MACE-MPA-0 (machine-learned potential) run on orthorhombic Pu₂Pt intermetallic [No. 62] finished: formation energy from the elements = -0.6 eV atom⁻¹
HSE06 run on orthorhombic CdBeSi₂P₄ [No. 40] (remark: doubtful: it includes the strain energy of another functional's geometry) finished: formation energy from the elements = -0.2 eV atom⁻¹
SOGGA run on trigonal Co₄NiCu intermetallic [No. 156] (remark: doubtful: it includes the strain energy of another functional's geometry) finished: formation energy from the elements = 0.0 eV atom⁻¹
PBEsol run on monoclinic Al₄GaIn₃SbAs₇ [No. 6] finished: formation energy from the elements = -0.3 eV atom⁻¹
MS2 run on trigonal Al₂Nb₄CN [No. 164] (remark: doubtful: it includes the strain energy of another functional's geometry) finished: formation energy from the elements = -0.7 eV atom⁻¹
r2SCAN run on tetragonal FeNi₅W₂ intermetallic [No. 139] finished: formation energy from the elements = 0.2 eV atom⁻¹
PET-OMAD-S (machine-learned potential) run on tetragonal Ti₃Ru₂Cu intermetallic [No. 123] finished: formation energy from the elements = -0.5 eV atom⁻¹
r2SCAN run on monoclinic Ag₄Sb₃AsSe₄ [No. 6] finished: formation energy from the elements = -0.1 eV atom⁻¹
r2SCAN run on monoclinic Ca₂MgCoRh intermetallic [No. 15] (remark: doubtful) finished: formation energy from the elements = -0.1 eV atom⁻¹
PBEsol run on monoclinic AuAg₃Ca₂Ge₂S₈ [No. 3] finished: formation energy from the elements = -0.7 eV atom⁻¹
r2SCAN run on monoclinic La₂PdZn intermetallic [No. 11] finished: formation energy from the elements = -0.6 eV atom⁻¹
rVV10 run on triclinic HgTeCl [No. 2] finished: formation energy from the elements = -0.4 eV atom⁻¹
r2SCAN+rVV10 run on orthorhombic WMoNb₂V₄Te₁₆ [No. 38] finished: formation energy from the elements = -0.4 eV atom⁻¹
r2SCAN run on tetragonal IrAu₂Zn₅ intermetallic [No. 139] finished: formation energy from the elements = -0.2 eV atom⁻¹
PBEsol run on ZnO [Pbca] finished: formation energy from the elements = -1.4 eV atom⁻¹; vs experiment: ZnO (zincite, P63mc): formation enthalpy = -348.3 kJ/mol (298 K)
r2SCAN+rVV10 run on orthorhombic La₃GeS₂ [No. 71] finished: formation energy from the elements = -2.1 eV atom⁻¹
r2SCAN run on orthorhombic Ti₃VO₈ (titanium vanadium oxide) [No. 71] finished: formation energy from the elements = -3.2 eV atom⁻¹
vdW-DF-cx run on Pt3TeS4Se [R3], sheet, 1 layer (remark: doubtful: it includes the strain energy of another functional's geometry) finished: formation energy from the elements = -0.3 eV atom⁻¹
r2SCAN+SOC run on TaSi7C8 [R3m] (remark: doubtful: it includes the strain energy of another functional's geometry) finished: formation energy from the elements = -0.3 eV atom⁻¹
r2SCAN run on hexagonal Mg₂IrAl₃ intermetallic [No. 194] finished: formation energy from the elements = -0.5 eV atom⁻¹
HSE06 run on tetragonal Nb₅Ru₃ intermetallic [No. 123] (remark: doubtful: it includes the strain energy of another functional's geometry) finished: formation energy from the elements = -0.3 eV atom⁻¹
optPBE-vdW run on rhombohedral ordered Sc₀.₄In₀.₆N [No. 160] (remark: doubtful: it includes the strain energy of another functional's geometry) finished: formation energy from the elements = -0.7 eV atom⁻¹
PBEsol run on tetragonal AuIn₈ intermetallic [No. 139] finished: formation energy from the elements = 0.0 eV atom⁻¹
LDA run on monoclinic Sn₂Si₅C [No. 8] (remark: doubtful: it includes the strain energy of another functional's geometry) finished: formation energy from the elements = 0.2 eV atom⁻¹